First-principles data

Compound  System  Theory  Remark  Result
clean, stepped (001) surface of silicon (2×1, SB steps, rebonded edge)  reaction SnH4(g) → SnH3* + H* (dissociative adsorption) at two neighbouring rebonded atoms at a step's foot (bare Si and bare Si), in-plane supercell area 4.73 nm²  r2SCAN+rVV10  a structure isn't fully relaxed; the steps were kept buckled, though a level form with spins is lower in some methods  zero-point vibrational energy (ZPVE) correction to the reaction energy of the product relative to the separated reactants 0.08 eV
clean Si(001)-2×1  reaction SiH3CH3(g) → SiH2CH3* + H* (dissociative adsorption) at neighbouring atoms of two dimers in one row (bare Ge and bare Ge), 2.36 nm² cell  r2SCAN+rVV10  a state with two lone dangling bonds may have a lower, spin-polarized form  zero-point vibrational energy (ZPVE) correction to the reaction energy of the product relative to the separated reactants 0.03 eV
β-Si3N4(0001) surface with 6.0 NH2 and 6.0 NH groups per nm²  etch step (*N)2SiF2 + H(g) → (*N)SiF2• + *NH (H• breaking the Si-N back bond, from the N side; once the site has reacted with 1 HF; the site also has a dative bond to *NH2), 1.50 nm² slab cell  r2SCAN+rVV10  its electronic state is in doubt  zero-point vibrational energy correction to the reaction energy, separated reactants to product 0.30 eV
a-SiO2 with 4.1 Si-CH3 groups/nm²  etch step (*O)3Si(CH3) + HF(g) + HF(g) → (*O)2SiF(CH3) + *OH + HF(g) (HF breaking the Si-O back bond, with a second HF as the proton's relay), at the Si atom initially coordinated to three O at 1.61, 1.64 and 1.66 Å and one C at 1.84 Å, breaking the 1.66 Å bond, 1.45 nm² supercell  r2SCAN+rVV10  may include the release of crowding strain; one patch of a glass that a learned potential made; one site of one small amorphous model  zero-point contribution to ΔE_rxn from separated reactants to separated products 0.07 eV